Calculated properties

SnGeMnTe₄ in No. 8
functional: PBEsol
energy of formation: -0.10 eV per atom

BaCaNb₂B₈ in No. 71
functional: HSEsol
calculated band gap: 0.00 eV

CdZn₄Se₄Te in No. 44
functional: MACE-MPA-0+D3(BJ) (machine-learned potential)
shear modulus (Hill average): 18.98 GPa
Young's modulus (Hill average): 51.21 GPa
Poisson's ratio (Hill average): 0.349
longitudinal speed of sound in a polycrystal: 3.882 km/s
transverse speed of sound in a polycrystal: 1.869 km/s
elastic Debye temperature: 214.0 K

SeO2 in C2/c
functional: HSEsol
calculated smallest direct gap: 4.253 eV

Ba2SiGe in Amm2
functional: PBEsol
remark: without LO-TO splitting
top optical phonon: 272 cm⁻¹

GdInAl₃ in No. 107
functional: r2SCAN
remark: not the ground state
energy of formation: -0.22 eV per atom

Co₂C in No. 58, uniaxial ε_[100] = +2.4%, ε_⊥ = 0
functional: PBEsol
density of states within about 0.2 eV of the Fermi level: 1.015 states/eV per atom
energy relative to the unstrained cell: 5.979 meV/atom
uniaxial stress, positive in tension: 8.683 GPa

Co₄S₃OCl₄ in No. 156
functional: GW (G0W0 from r2SCAN)
calculated smallest direct gap: 1.824 eV

Cd3Te2Cl2 in I213
functional: PBEsol
elastic constant C44: 8.17 GPa
Poisson's ratio (Hill average): 0.300
longitudinal speed of sound in a polycrystal: 2.119 km/s
transverse speed of sound in a polycrystal: 1.132 km/s
elastic Debye temperature: 123.0 K

WPtS3Se in Cm
functional: r2SCAN+rVV10
density of states within about 0.2 eV of the Fermi level: 0.502 states/eV per atom

CsKLa2O4 in P-6m2
functional: PBEsol
static permittivity: 18.9

SrLiBi in No. 187
functional: rMS-RPBEl
remark: doubtful: the gap is so narrow that the bands may be inverted
hole mass (harmonic mean over directions): 0.343 m_e